Relaxed structures from a DFT study of N2O adsorbed on bare AlN(10-10)

They can include metastable forms and reference structures, such as a clean host or a free molecule. Learned potentials proposed many of the starting structures, and made any amorphous part.

A slab (Al48N50O), relaxed in r2SCAN+rVV10 with the first 48 atoms held:
99
Lattice="10.556 0 0 -4.6852 8.7729 0 0 0 26" pbc="T T F"
N 8.3 0.931 5.001
N 0.482 2.393 5
N 3.22 3.856 5
N 5.958 5.318 5
N -1.861 6.78 5
N 0.877 8.242 5
Al 1.306 0.851 5.201
Al 4.044 2.313 5.201
Al 6.782 3.775 5.202
Al -1.037 5.237 5.201
Al 1.701 6.699 5.201
Al 4.439 8.161 5.201
Al 6.656 0.716 5.763
N 3.024 0.928 5.84
Al -1.162 2.178 5.763
N 5.762 2.39 5.841
Al 1.576 3.64 5.763
N -2.057 3.853 5.841
Al 4.313 5.102 5.763
N 0.681 5.315 5.84
Al -3.505 6.564 5.763
N 3.419 6.777 5.84
Al -0.767 8.026 5.763
N -4.399 8.239 5.84
N 6.92 0.221 7.64
N -0.898 1.683 7.64
N 1.84 3.146 7.64
N 4.577 4.608 7.64
N -3.241 6.07 7.64
N -0.503 7.532 7.64
Al -0.009 0.019 7.68
Al 2.728 1.482 7.68
Al 5.466 2.944 7.681
Al -2.352 4.406 7.681
Al 0.386 5.868 7.68
Al 3.123 7.33 7.68
Al 5.277 0.003 8.512
N 1.644 0.218 8.535
Al 8.015 1.465 8.512
N 4.381 1.681 8.535
Al 0.197 2.927 8.512
N 7.119 3.143 8.536
Al 2.934 4.389 8.512
N -0.699 4.605 8.535
Al 5.673 5.851 8.512
N 2.038 6.067 8.535
Al -2.146 7.314 8.512
N 4.777 7.529 8.535
N 8.291 0.949 10.325
Al 4.099 2.197 10.333
N 0.472 2.411 10.33
Al 6.839 3.667 10.328
N 3.215 3.879 10.322
Al -0.971 5.127 10.333
N 5.947 5.337 10.317
N -1.878 6.797 10.323
Al 4.501 8.045 10.348
N 0.868 8.261 10.33
Al 1.367 0.733 10.351
Al 1.764 6.583 10.351
Al 6.654 0.732 11.193
N 3.015 0.953 11.218
Al 9.382 2.189 11.193
N 5.761 2.403 11.197
Al 1.563 3.675 11.18
N 8.489 3.86 11.197
Al 4.298 5.161 11.193
N 0.665 5.336 11.218
Al 7.01 6.61 11.193
N 3.4 6.815 11.22
Al -0.789 8.056 11.18
N -4.42 8.276 11.221
Al 5.373 2.914 12.978
N 1.856 3.115 13.022
Al -2.275 4.467 12.977
N 4.572 4.587 12.986
N -3.22 6.063 12.986
N -0.487 7.501 13.022
N 6.955 0.19 13.054
Al 2.747 1.438 13.099
N 9.664 1.637 13.054
Al 0.411 5.829 13.099
Al 3.193 7.263 13.124
Al 5.878 8.697 13.124
Al 5.228 0.097 13.666
Al 0.146 3.021 13.666
N 7.115 3.151 13.679
Al 2.877 4.507 13.66
Al -2.211 7.426 13.66
Al 7.99 1.512 13.756
N 4.412 1.651 13.845
N -0.692 4.563 13.845
N 1.659 0.2 13.862
Al 5.69 5.818 13.911
N 2.046 6.044 13.862
N 4.834 7.42 13.88
N 7.234 2.93 15.095
O 6.202 4.858 15.414
N 6.783 3.773 15.91
